Calculated properties

PBEsol run on YNbO4 (P2/c) finished: hole conductivity effective mass (directional harmonic mean) = 1.721 m0, arithmetic mean of the Voigt and Reuss shear moduli = 69.51 GPa, E_VRH = 182.3 GPa, Hill-averaged Poisson ratio = 0.311, longitudinal wave velocity of the polycrystalline aggregate = 6.694 km/s
r2SCAN run on Rb2Cd2SnTe4 (#12) (remark: doubtful) finished: hole conductivity effective mass (directional harmonic mean) = 0.719 m0
r2SCAN run on Li2CdSiSeSTe2 (Cm) (remark: doubtful) finished: hole conductivity effective mass (directional harmonic mean) = 0.676 m0
PBEsol run on RbLiCdSe2 (#119) finished: hole conductivity effective mass (directional harmonic mean) = 0.452 m0, arithmetic mean of the Voigt and Reuss shear moduli = 13.19 GPa, E_VRH = 33.52 GPa, C11 = 57.46 GPa, C12 = 9.03 GPa
r2SCAN run on HfZr3O8 (#10) finished: hole conductivity effective mass (directional harmonic mean) = 1.972 m0
BLYP run on Rb3KS2 (#115) (remark: doubtful) finished: hole conductivity effective mass (directional harmonic mean) = 2.964 m0
rVV10 run on H4SnNBr3 (#146) finished: hole conductivity effective mass (directional harmonic mean) = 0.449 m0
r²SCAN+D4 run on RbCd2BO3Cl2 (#155) finished: hole conductivity effective mass (directional harmonic mean) = 2.179 m0, ω_max(Γ) of the simulation cell = 1249 1/cm
r2SCAN run on ScFeB2O6 (#148) (remark: not the ground state) finished: hole conductivity effective mass (directional harmonic mean) = 1.423 m0, max. atomic spin moment ms = 4.136 μB
r²SCAN+D3(BJ)-ATM run on K3LuNb2O8 (P-3m1) (remark: doubtful) finished: hole conductivity effective mass (directional harmonic mean) = 4.062 m0
PBEsol run on FrCsAg2Te2 (P-3m1) finished: hole conductivity effective mass (directional harmonic mean) = 0.116 m0, arithmetic mean of the Voigt and Reuss shear moduli = 14.76 GPa, E_VRH = 37.43 GPa, C11 = 63.28 GPa, C12 = 29.44 GPa
r2SCAN run on BaSrCdTeO6 (#8) (remark: doubtful) finished: hole conductivity effective mass (directional harmonic mean) = 2.072 m0
TM run on CsCP (#160) finished: hole conductivity effective mass (directional harmonic mean) = 1.784 m0
PBEsol run on CdBe4S4Se (#160) finished: hole conductivity effective mass (directional harmonic mean) = 0.471 m0
WC run on Ca2MgH6 (P-3m1) finished: hole conductivity effective mass (directional harmonic mean) = 0.363 m0
r²SCAN+D3(BJ)-ATM run on Be2CdZnO4 (#156) finished: hole conductivity effective mass (directional harmonic mean) = 1.097 m0